DFT results

We ran HSE06 on ordered Mg0.2Zn0.8O [Immm] and found that its calculated band gap is 3.13 eV. In the lab, Mg0.2Zn0.8O (alloy, wurtzite, P63mc) shows an optical gap of 3.75 eV (film, 300 K, nominal composition, Mg fraction 0.1725 by EDX, Tauc plot of absorption).
When a sheet of Hf2ZrSe6 [C2/m] (2 layers) is calculated with r2SCAN+D3(BJ), the hole mass (harmonic mean over directions) is 0.199 m_e.
We ran HSE06 on Ti4Mn4Co4SnGe3 [P-43m] and found that its calculated band gap is 1.14 eV.
We ran HSEsol on the (100) surface plane of rubidium sodium selenide (RbNaSe) [P4/nmm] (4.8 Å thick) and found that its ionization potential is 3.23 eV.
When Y2Cr2CSi2 [C2/m] is calculated with HSE06, the calculated band gap is 0.00 eV.
When Cu substituting for Zn (site 2 of 2) in HgZn2Te3 [Cc] (1 in 12) is calculated with r²SCAN, the lattice constant a is 7.650 Å, the lattice constant b is 13.23 Å, the lattice constant c is 7.647 Å, the mean distance from the doped site to its 4 nearest neighbours is 2.572 Å and the change in volume per atom is -0.850 %.
We ran TASK on a neutral palladium-on-silicon antisite defect in palladium silicide [P4/nmm] (supercell of 24 atoms) and found that its density of states within about 0.4 eV of the Fermi level is 0.353 states/eV per atom.
We ran r²SCAN on distrontium cuprate [Immm] and found that its density of states within about 0.4 eV of the Fermi level is 0.136 states/eV per atom.
When the (100) surface plane of potassium sodium iodide (K2NaI3) [Immm] (9.5 Å thick) is calculated with r²SCAN, the surface energy is 0.21 J/m2.
When a substitutional iron impurity at the germanium site in scheelite-type zirconium germanate (1 of 8 replaced) is calculated with rev-vdW-DF2 (remark: doubtful: it includes the strain energy of another functional's geometry), the substitution energy is 2.31 eV.
When a (001)-cut slab of niobium (thickness ≈ 14 Å, Ta substituted for the outermost Nb) is calculated with r²SCAN, the density of states within about 0.2 eV of the Fermi level is 1.085 states/eV per atom.
When the (110) surface plane of TiNbMnRu intermetallic [P4mm] (19.3 Å thick) is calculated with LDA, the work function is 4.75 eV.
We ran GGA-PBEsol on the (11-20) Ta2NbCN2 surface [P3m1] (4.4 Å thick) and found that its work function is 4.15 eV.
When PdSnF6 [R-3m] is calculated with evGW0@r2SCAN, the calculated band gap is 4.19 eV.
We ran GGA-PBEsol on a substitutional aluminum impurity at the silicon site (next to 4 Nb, 9 Si and 1 Ti) in titanium niobium silicide (TiNb2Si6) [C222] (1 of 24 replaced) and found that its substitution energy is 0.54 eV.
When the (111) surface plane of plutonium germanide (PuGe3) [Pm-3m] (4.8 Å thick) is calculated with r²SCAN (remark: not the ground state; doubtful), the density of states within about 0.2 eV of the Fermi level is 0.896 states/eV per atom.
When ordered Ba0.75Sr0.25PtIn2 [Cm] is calculated with r²SCAN (remark: doubtful: it includes the strain energy of another functional's geometry), the formation energy is -0.77 eV/atom.
When the (11-20) surface plane of zirconium aluminum nitride (Zr2AlN) [R-3m] (9.6 Å thick) is calculated with r2SCAN+rVV10, the work function is 3.25 eV.
When the neutral tantalum self-interstitial in tantalum vanadium carbide (Ta4V2C3) [P3m1] (supercell of 36 atoms) is calculated with r²SCAN, the largest shift of a host atom is 0.297 Å.
When a substitutional nitrogen impurity at the selenium site (site 1 of 2) in Pt3S2Se2Te2 [P3m1] (1 of 8 replaced) is calculated with rev-vdW-DF2, the substitution energy is 3.29 eV.
We ran GGA-PBEsol on calcium zinc germanide (CaZnGe) [P-62m] and found that its density of states within about 0.2 eV of the Fermi level is 0.132 states/eV per atom, its shear modulus (Hill average) is 42.38 GPa, its Young's modulus (Hill average) is 103.0 GPa, its elastic constant C11 is 108.5 GPa, its elastic constant C12 is 27.53 GPa and its elastic constant C13 is 39.87 GPa.
We ran BEEF-vdW on the (110) surface plane of TiV2 intermetallic [I4/mmm] (4.3 Å thick) and found that its density of states within about 0.2 eV of the Fermi level is 1.822 states/eV per atom.
When a substitutional lutetium impurity at the titanium site in 1T-titanium disulfide (1 of 9 replaced) is calculated with PBEsol+DMFT, the largest lasting moment of a d shell in the paramagnet is 0.015 μB and the largest instantaneous moment of a d shell is 1.442 μB.
We ran HSE06 on the (100) surface of SrCoRuGe2 [I-4m2] (8.2 Å film) (remark: doubtful: it includes the strain energy of another functional's geometry) and found that its surface energy is 1.52 J/m2.
When the (110) surface of Dy2CuGa [P4/mmm] (4.9 Å film) is calculated with GGA-PBEsol (remark: not the ground state), the density of states within about 0.2 eV of the Fermi level is 4.265 states/eV per atom and the spin polarisation near the Fermi level is -70.03 %.
We ran r2SCAN+D3(BJ) on Ti4CN3 [P2/c] and found that its density of states within about 0.4 eV of the Fermi level is 0.340 states/eV per atom.
We ran GGA-PBEsol on the (001) surface plane of MnIr4 intermetallic [I4/m] (3.8 Å thick) (remark: not the ground state) and found that its surface energy is 3.17 J/m2.
When a substitutional oxygen impurity at the nitrogen site in zirconium tantalum nitride (ZrTa2N) [P4/nmm] (1 of 8 replaced) is calculated with GGA-PBEsol, the density of states within about 0.4 eV of the Fermi level is 0.704 states/eV per atom.
When ordered Hf0.5Ti0.5ZrCoSi2 [C222] is calculated with SevenNet-l3i5 (machine-learned potential), the volume is 16.0 Å³/atom.
We ran HSE06 on the (010) surface plane of magnesium zinc telluride (Mg2ZnTe3) [Cc] (20.1 Å thick) and found that its mean distance to the nearest neighbour is 2.689 Å, its distance between the film's outermost nuclei is 18.47 Å and its shortest distance between two atoms is 2.591 Å.
When a neutral Rb vacancy in Cs2RbK2CuSb2 [R-3m] (32-atom cell) is calculated with r²SCAN, the calculated widest gap near the Fermi level is 1.395 eV and the calculated gap between filled and empty levels is 0.000 eV.
When a substitutional tantalum impurity at the molybdenum site in titanium tungsten molybdenum carbide (Ti2WMoC3) [P1] (1 of 4 replaced) is calculated with rev-vdW-DF2, the density of states within about 0.4 eV of the Fermi level is 0.371 states/eV per atom.